Calculated properties

r²SCAN gives 2H-SiC (space group P63mc) (started as wurtzite) (remark: doubtful: it includes the strain energy of another functional's geometry) an energy relative to the R3m structure of 3.99 meV/atom.